Calculated properties

Task: estimate the LAK on r²SCAN geometries result for an O atom (bonded to 3 Ga; 2.49 Å from the defect) at interstitial H (charge -1; as H on metal; nearest metals Ga at 1.7 Å, In at 2.2 Å, Ga at 2.8 Å, Zn at 2.9 Å and In at 3.0 Å) in amorphous In-Ga-Zn oxide (In:Ga:Zn = 2:3:1) (remark: such values missed their lab check; a learned potential made the glass; usually not the lowest form at this charge; includes a lasting rearrangement of the glass).
Answer: oxygen-17 quadrupolar coupling C_Q 4.82 MHz

Task: estimate the r2SCAN result for an O atom (neighbours Zn at 1.88 Å (which has 3 O), In at 2.01 Å (4 O), In at 2.08 Å (6 O); 2.96 Å from the defect) at an O vacancy holding one H (charge +1; as H on metal; the missing O was bonded to 1 In, 1 Ga and 1 Zn; nearest metals Ga at 1.9 Å, Zn at 2.2 Å, Zn at 2.7 Å, In at 3.0 Å and Ga at 3.7 Å) in amorphous 2:1:2 indium-gallium-zinc oxide (remark: not checked against measurements; a learned potential made the glass; without the cell's charged background, about 0.2 eV higher per unit of positive charge; with the core hole its sign may differ).
Answer: initial-state O 1s core-level binding energy shift relative to the O average in the defect-free film -0.12 eV and initial-state O 1s core-level binding energy shift relative to the same atom in the defect-free structure 0.17 eV

Task: estimate the r²SCAN+rVV10//rev-vdW-DF2 result for the reaction Ni(CH2CHCH2)2* → Ni(CH2CHCH2)* + CH2CHCH2* on Al-terminated NiAl(100) (remark: this method puts whole depositions too far uphill).
Answer: energy change of the surface reaction, each species adsorbed on its own -1.11 eV

Task: estimate the HSE06 result for an O vacancy with 2 neighboring O replaced by 2 N, near the a-Al₂O₃/a-InGa₃Zn₂O₈ interface (z = 0.3 Å into amorphous InGa₃Zn₂O₈, with z = 0 at interface 1) (remark: one site in one model; involves a charge at which two N have bonded as N2 or its anion; this method missed its lab check).
Answer: isotropic HFCC (14N) of the atom with the largest spin population, charge state +5 14.6 MHz

Task: estimate the HSE06 result for a silicon dangling bond with three silicon neighbors after sulfur addition, close to the interface of HfO₂ with Si(001) (in the silicon, 0.6 Å away from interface 1 with HfO₂, top (001) face) (remark: one site in one model; the passivant also bonds to other atoms; its depth differs with its charge).
Answer: total spin moment in charge state -1 0.00 μB, minimum bond length at the S atom (S–Si bond), charge state -1 2.111 angstrom and IAO-based partial atomic charge on S at total charge -1 -0.52 e

Q: What does PBEsol give for a (001)-oriented CaTiO₃/CaZrO₃ perovskite superlattice (cation planes alternating 1 then 1, stress-free, P21, a ≤ b in pseudocubic axes, single domain at 0 K, constant-strain (clamped)) (remark: the same calculation in r2SCAN+rVV10 missed its lab check; the cell is polar, so this may be a frozen ferroelectric's response; r2SCAN+rVV10 overestimates undoped CaTiO3's permittivity)?
A: The directionally averaged static relative permittivity ε_r is 48.6, the out-of-plane ε_s is 50.5, the a-axis static dielectric constant is 57.4, the static κ along the b axis is 38.0 and the c-axis static dielectric constant is 50.5.

Task: estimate the ωB97M-V//r²SCAN+rVV10 result for the etch step (*N)SiF3 + HF(g) + HF(g) → *NH + HF(g) + SiF4(g) (HF breaking the last Si-N back bond, with a second HF as the proton's relay; once the site has reacted with 2 HF) on amorphous Si3N4 with 4.3 NH2 and 4.3 NH per nm² (bonded neighbors of one Si in the initial state: F (1.58 Å), F (1.58 Å), F (1.58 Å), N (1.67 Å), lateral cell area 1.16 nm²) (remark: not checked against measurements; a proton is already shared or passed in the adsorbed state; one patch of a glass that a learned potential made; one site of one small amorphous model; the surface is metastable, as it has a lower form).
Answer: E_coads of both molecules before reaction (negative if bound) -1.55 eV

Q: What does HSE06 give for Mg-on-Ga substitutional defect near the amorphous HfO₂/amorphous InGa₃Zn₂O₈ heterointerface (layer: amorphous InGa₃Zn₂O₈, distance from interface 2: 0.5 Å, bonded atoms: 4 O) (remark: one site in one model; involves a charge at which the stack's own anions bond to each other; this method missed its lab check)?
A: The thermodynamic charge-state transition energy (+1/-1) measured from the valence band top of amorphous InGa₃Zn₂O₈ is 1.42 eV, the E_CBM(a-InGa₃Zn₂O₈) − ε(+1/-1) is 1.44 eV, the thermodynamic charge-state transition energy (+1/-1) measured from the valence band top of amorphous HfO₂ is 1.33 eV and the E_CBM(a-HfO₂) − ε(+1/-1) is 4.22 eV.

Task: estimate the PBE0-D3(BJ)/SMD//B3LYP-D4 result for the aqueous cleavage of the Si-N bond of Si(OH)3-NHSi(NH2)3 (a cluster model of silicon nitride) by HF with H3O⁺ (3 further explicit waters, etchant at 1 mol/L, its parts already together, associative path) (remark: this method missed its lab check; the change with temperature is unreliable; ωB97M-V's Si-N barriers are far below those from measured etch rates).
Answer: log₁₀(k_TST/s⁻¹) per bond (80 °C, [preassociated etchant] = 1 M) 6.5

Q: What does HISS give for interstitial oxygen near the interface between amorphous Al₂O₃ and the underlying amorphous In₃GaZn₂O₈ (distance to interface 1 = 1.3 Å, in a-Al₂O₃, CN(O) = 2 at q = +2, CN(Al) = 3 at q = -2) (remark: one site in one model; includes a wider rearrangement of the stack; the defect moves or rebonds away from this site; not converged with the cell's size; its depth differs with its charge; the same calculation in HSE06 missed its lab check)?
A: The effective electron correlation energy, U_eff, of the defect in charge state 0 is 0.90 eV and the effective electron correlation energy, U_eff, of the defect in charge state -1 is -1.15 eV.

Q: What does r2SCAN give for Br bound to the Al vacancy in trinickel aluminide (Ni₃Al) (Pm3̄m, No. 221) (Br coordinated by 12 Ni) (remark: not checked against measurements; run without spin, though r2SCAN would give the crystal moments; the small cell strains the interstitial, raising its energy)?
A: The ZPE-uncorrected E_bind(Br_i–vacancy) with attraction taken as positive is 5.33 eV and the E_bind(Br_i–vacancy) incl. ZPE (attraction positive) is 5.36 eV.

Task: estimate the BEEF-vdW on rev-vdW-DF2 geometries result for an ordered monolayer of the amine C4H11N (R-NH2 → RNH2*, R = butyl) on bare WC(0001), ending in W (remark: not checked against measurements; a small difference, which magnifies errors).
Answer: grafting energy per additional molecule between grafting densities of 3.90 and 4.55 nm⁻² (negative = favourable) -1.0 eV and grafting energy per additional molecule between grafting densities of 4.55 and 5.47 nm⁻² (negative = favourable) -0.1 eV

Task: estimate the r²SCAN+rVV10 result for a single Ag adatom on Pt(111) under 3% of biaxial compression (remark: the program warned about an electronic state).
Answer: closest Pt separation at the energetically most favourable adsorption site 2.71 angstrom, height h at the preferred adsorption site, above the top atom of the clean surface 2.19 angstrom, QTAIM (Bader) charge at the minimum-energy site 0.36 e, unsigned Hirshfeld spin moment of the adatom in its ground-state adsorption site 0.00 μB and E_hcp − E_fcc 0.026 eV

Task: estimate the PBEsol result for a lone O ad-atom on Zr(0001).
Answer: closest Zr separation at the diffusion saddle point (lowest-barrier hop) 1.99 angstrom, elevation above the unadsorbed surface's outermost atom at the activated state of the easiest hop 1.20 angstrom and absolute Hirshfeld spin moment of the adatom at the saddle point of the easiest hop 0.00 μB

Q: What does r²SCAN with HSE06 band edges give for a Ge-on-Pb substitution (Ge_Pb) in lead zirconate (PbZrO₃) (Pbam, No. 55) (Wyckoff site 4g, coordinated by 4 O atoms, average bond length 2.50 Å) (remark: the host's gap is unsure)?
A: The (0/2+) transition level above the valence band is 1.63 eV and the (0/2+) transition level below the conduction band is 2.22 eV.

Q: What does HSE06 give for a near-interface Ge dangling-bond defect backed by one Ge and two O in GeO₂ on Ge(001) (model 2) (1.1 Å into the amorphous GeO2 from interface 1, total charge 0, reaction: Ge• + HCl → Ge-Cl + H) (remark: one path at one site in one model; the released atom ends up bonded, not free; may include a change elsewhere in the stack; the start is hardly a minimum; not checked against measurements)?
A: The E_a (forward) is 0.02 eV.